Computed values

According to r2SCAN+rVV10 shifted to the HSE06 gap, C12H9CdCl2N3 (#2) has a refractive index in the long-wavelength limit of 1.93, an ε_inf of 3.71, a n at 589 nm of 2.03, a birefringence in the long-wavelength limit of 0.553, a birefringence Δn at 589 nm of 0.704 and an Abbe number (ν_d) of 11.

At the r2SCAN shifted to the HSE06 gap level, gold scandium oxide (AuScO2) (#166) shows a refractive index in the long-wavelength limit of 2.48, an ε_inf of 6.17, a n at 589 nm of 2.67, a birefringence in the long-wavelength limit of 0.252, a birefringence Δn at 589 nm of 0.387 and an Abbe number (ν_d) of 8.5.